Simulation summary

Q: What does LDA give for the (110) MgRu2Al3 surface (No. 123) (8.7 Å thick layer) (remark: doubtful: it includes the strain energy of another functional's geometry)?
A: The surface energy σ is 1.95 J/m^2.